Computed values

[r2SCAN+D3(BJ)] CaBiTeSeBr in C2/m, No. 12 (remark: doubtful: it includes the strain energy of another functional's geometry): CaBiSe2Br–CaBiTe2Br mixing energy (C2/m endmembers as reference) = 0.272 meV per atom